r²SCAN ΔSCF run on diamond cubic silicon (Fd-3m), Sn_Si–Sb_Si complex, charge +1, atom: Sb with 3 Si at 2.54 Å and 1 Sn at 2.74 Å, part of the defect (remark: such values missed their lab check, which had only other elements; one k-point can split like atoms by about 0.3 eV) finished: core-level Sb 3d binding-energy shift (relative to Sb on Si's site at charge +1) = -0.15 eV, initial-state part of the Sb 3d shift (relative to Sb on Si's site at charge +1) = -0.13 eV, final-state (screening) part of the Sb 3d shift (relative to Sb on Si's site at charge +1) = -0.02 eV
PBEsol ΔSCF on r²SCAN geometries run on hexagonal La2O3 (P-3m1), Sb on La's site, charge -2, on the O site with 4 La at 2.37 to 2.45 Å, atom: Sb with 3 O at 2.17 to 2.30 Å, part of the defect (remark: such values missed their lab check, which had only other elements) finished: core-level Sb 3d binding-energy shift (relative to Sb on La's site at charge +2) = -1.95 eV